DFT results

clean (110) surface of InSb, reaction Zn(CH3)2(g) → ZnCH3* + CH3* (dissociative adsorption; ZnCH3 goes to the Sb atom and CH3 to the In atom) at two bonded surface atoms (bare In and bare Sb), lateral cell area of 1.80 nm² by RPBE//r²SCAN+rVV10 (remark: not checked against measurements) -> adsorption energy before reaction (negative if bound) 0.27 eV, overall reaction energy, from the separated reactants to the product 0.00 eV
unsupported (011) nanosheet comprising 8 cationic layers of orthorhombic Pbcn-HfO2, indices for (a, b, c) = (4.9, 5.7, 5.2) Å, 2 H2O(ads) per 38 Å² on each side by PBEsol on r²SCAN+rVV10 geometries (remark: not checked against measurements; sensitive to the arrangement of H) -> absolute vacuum-level difference between the two surfaces 0.04 eV
defect-free single crystal of face-centered cubic Cu, smallest cell, too small to slip, elongated along the normal to (-1-15) at 0 K without lateral cell relaxation or shear, tensile stress counted positive by GGA-PBEsol -> normal stress at 0% strain 0.0 GPa, normal stress at 3% strain 5.8 GPa, normal stress at 6% strain 10.6 GPa, normal stress at 9% strain 14.6 GPa, normal stress at 12% strain 17.9 GPa, normal stress at 15% strain 20.5 GPa
gaseous WCl4(NHtBu), name: (tert-butylamido)tetrachlorotungsten by ωB97M-V//ωB97X-D3(BJ) (remark: not checked against measurements) -> adiabatic electron affinity (EA_a) 3.10 eV
molybdenum mononitride (MoN) (space group Pnma), vacancy-mediated migration of yttrium, on the Mo site, paired with a V_Mo, axes b < c < a by RPBE on r²SCAN geometries (remark: not checked against measurements; the perfect host can distort, which makes this less sure; a structure wasn't relaxed in its final electronic state) -> impurity–vacancy binding energy (positive if attractive) 0.83 eV
Pb2ZrTiO6 (space group R3m), Mn on Zr's site by r²SCAN with HSE06 band edges (remark: a further charge may be stable; this method missed its lab check) -> minimum stable charge q_min -2 e
cyclo-CH2CH2CH2CH2CH2CH2 adsorbed on Ir(100) by rev-vdW-DF2 -> longest carbon-carbon bond length in the adsorbate 1.53 angstrom, r(C–H) within the adsorbate 1.14 angstrom
added rhodium atom in amorphous SiOₓ at x = 1.75, charge state +1, ground-state site in each structural model, averaged over models by r²SCAN (remark: the glass is a bond-switching model) -> net spin moment 0.0 μB
α-Al2O3(1-102) (initially bare) after replacement of 1.6 O/nm² with 2 Cl per O, reaction O(surface) + 2 HCl(g) → 2 Cl(surface) + H2O(g), A = 1.22 nm² per surface cell by RPA@PBEsol//r²SCAN+rVV10 (remark: not checked against measurements; a rebuilt layer, which a real surface needn't reach) -> mean energy change of the reaction on going from zero to this coverage -1.09 eV
wurtzite AlN (space group P63mc), Y on Al's site next to a vacancy of N, charge -1, spin 1, about Cs symmetry, nucleus: Al with 3 N at 1.90 to 1.95 Å, 2.85 Å from the atom with the most spin by HSE (remark: the ground state is unsure) -> ²⁷Al quadrupolar coupling constant 5.21 MHz, η 0.14, atomic spin population (Voronoi partitioning) 0.281 electrons, integrated s spin density inside the atomic PAW sphere 0.030 electrons, p contribution to the site's PAW-sphere spin magnetisation 0.052 electrons, d-projected spin magnetization within the atom's PAW sphere 0.014 electrons
O2/α-quartz SiO2(0001) (9.7 F nm⁻²), coverage 0.70 × 10¹⁴ cm⁻², molecular state by ωB97M-V//r²SCAN+rVV10 (remark: not checked against measurements) -> ΔE_ads (negative means binding) -0.11 eV
isolated Sn adatom on an unsupported InSe monolayer by r²SCAN+rVV10 (remark: such values missed their lab check) -> charge-state transition level (+2/+1) referenced to the VBM 0.31 eV, charge-state transition level (+2/+1) under the CBM 1.76 eV, (+2/+1) charge transition level relative to the vacuum level -5.96 eV, charge-state transition level (+1/0) referenced to the VBM 1.27 eV, charge-state transition level (+1/0) under the CBM 0.80 eV, (+1/0) charge transition level relative to the vacuum level -5.00 eV